Computed values

Q: What does rev-vdW-DF2 give for trigonal W$_{2}$V$_{2}$S$_{5}$Te$_{3}$ (P3m1)?
A: The net moment is 0.12 μB per atom.

Q: What does GGA-PBEsol give for tetragonal PuRh$_{2}$Si$_{2}$ (I4/mmm) (under biaxial strain of +3% in the (100) plane) (remark: not the ground state)?
A: The net moment is 1.07 μB per atom.

Task: estimate the GGA-PBEsol result for monoclinic LiLa$_{2}$RuO$_{6}$ (C2/m).
Answer: net moment 0.30 μB per atom

Q: What does WC give for cubic TaNbNiAl (F$\bar{4}$3m) (constrained to the TaMoNiAl lattice)?
A: The net moment is 0.00 μB per atom.

Q: What does GGA-PBEsol give for triclinic Y$_{2}$TiMoCSi$_{2}$ (P1)?
A: The net moment is 0.04 μB per atom.

Q: What does r²SCAN+rVV10 give for monoclinic NiAlCl$_{6}$ (C2/m) (under biaxial strain of +3% in the (100) plane)?
A: The net moment is 0.12 μB per atom.

Task: estimate the r²SCAN+rVV10 result for trigonal Ta$_{2}$Re$_{2}$STe$_{7}$ (P3m1) (constrained to the V$_{2}$Re$_{2}$STe$_{7}$ lattice).
Answer: net moment 0.24 μB per atom

Task: estimate the r²SCAN+rVV10 result for Co2InAg3Ru4 (Amm2) (on the lattice of Co2InAg3Cu4).
Answer: net moment 0.88 μB per atom

Task: estimate the DFT-LDA result for cubic Mn$_{4}$Rh$_{4}$Ir$_{3}$PtSi$_{4}$ (P$\bar{4}$3m).
Answer: net moment 1.10 μB per atom

Q: What does GGA-PBEsol give for monoclinic Ru$_{5}$Co$_{2}$ (C2/m) (magnetic moments in a 120° spiral)?
A: The net moment is 0.00 μB per atom.

Task: estimate the GGA-PBEsol result for monoclinic CoPt$_{3}$Ni$_{4}$ (C2/m).
Answer: net moment 0.67 μB per atom

Q: What does HLE16 give for triclinic CuMnPO$_{5}$ (P$\bar{1}$)?
A: The net moment is 0.12 μB per atom.

Task: estimate the DFT-LDA result for YMn2C2 (I4/mmm) (spins ferromagnetic).
Answer: net moment 0.00 μB per atom

Q: What does optPBE-vdW give for tetragonal CoPt$_{4}$Ni$_{3}$ (I4/mmm)?
A: The net moment is 0.66 μB per atom.

Task: estimate the DFT-LDA result for AlB2-type PuB$_{2}$ (remark: not the ground state).
Answer: net moment 1.12 μB per atom

Q: What does r²SCAN give for tetragonal CoAu$_{7}$Si$_{2}$ (I4/mmm)?
A: The net moment is 0.21 μB per atom.

Task: estimate the r²SCAN+D3(BJ) result for rhombohedral Hf$_{2}$VS$_{6}$ (R$\bar{3}$) (under biaxial strain of -3% in the (0001) plane).
Answer: net moment 0.11 μB per atom

Q: What does SCAN give for B2 TiCo (Pm-3m)?
A: The net moment is 0.45 μB per atom.

Task: estimate the r²SCAN result for monoclinic OsAlO$_{4}$ (P2$_{1}$/c).
Answer: net moment 0.17 μB per atom

Q: What does GGA-PBEsol give for monoclinic Cr$_{2}$NbVO$_{8}$ (P2/m)?
A: The net moment is 0.50 μB per atom.

Q: What does r²SCAN give for NbMnGa (I4mm) (remark: doubtful: it relaxed to a cell whose proportions differ from the given one's by over 8%)?
A: The net moment is 0.50 μB per atom.

Task: estimate the AM05+SOC result for cubic MnRh$_{2}$S$_{4}$ (Fd$\bar{3}$m).
Answer: net moment 0.00 μB per atom

Q: What does HSEsol give for Ta3Mn8Mg (P3m1) (on the lattice of Ta3Mn8Zn)?
A: The net moment is 0.85 μB per atom.

Q: What does r²SCAN give for WTaMoCo5 (Cm) (on the lattice of WTaMoRu5) (remark: doubtful)?
A: The net moment is 1.21 μB per atom.